Calculated properties

Within r2SCAN+rVV10, monoclinic Bi₅Sn₄Ba₂ (space group C2/m) is found to have a permittivity at 633 nm (ε1) of -9.9 and a permittivity at 633 nm (ε2) of 22.

orthorhombic Cu₂Cs₃Cl₇ (space group Ccce) was studied in r2SCAN+rVV10, where its hole mass (along a) equals 0.96 m_e and its hole mass (along c) equals 0.96 m_e.

Within r2SCAN+rVV10, monoclinic SiCH₂Cl₃ (space group P2₁/c) is found to have an energy above hull of 8 meV/atom, a cohesive energy of 3.93 eV/atom and a density of 1.88 g/cm³.

tetragonal GaPd₃ (space group I4/mcm) was studied in r2SCAN meta-GGA, where its electrons per atom (filled shells, Pd 4d) equals 9.3, its band centre from the Fermi level (filled shells, Pd 4d) equals -2.70 eV, its electrons per atom (filled shells, Ga 4s) equals 1.2, its band centre from the Fermi level (filled shells, Ga 4s) equals -6.81 eV, its electrons per atom (filled shells, Ga 4p) equals 2.0 and its band centre from the Fermi level (filled shells, Ga 4p) equals -3.82 eV.

Within r2SCAN meta-GGA, tetragonal PtCo₂Hf₂ (space group P4/mbm) is found to have a mean Bader charge (Hf) of 1.63 e, a mean Bader charge (Co) of -0.91 e and a mean Bader charge (Pt) of -1.44 e.

Within r2SCAN+rVV10 shifted to the HSE06 gap, monoclinic C₁₂H₁₀N₄O₂ (space group C2/c) is found to have a refractive index at long wavelengths of 1.78, an electronic permittivity of 3.18, a refractive index at 589 nm of 1.82, a birefringence at long wavelengths of 0.318, a birefringence at 589 nm of 0.353 and a Abbe number of 26.

orthorhombic Mn₂RbCl₅ (space group Cmcm) was studied in r2SCAN+U+rVV10, where its magnetic moment equals 0.00 μB per atom.

monoclinic Y₆AsP₂S₃ (space group C2/m) was studied in r2SCAN meta-GGA, where its elastic constant (C44) equals 91.5 GPa, its elastic constant (C55) equals 51.8 GPa, its elastic constant (C66) equals 49.0 GPa, its elastic constant (C15) equals 20.6 GPa, its elastic constant (C25) equals -9.9 GPa and its elastic constant (C35) equals -6.5 GPa.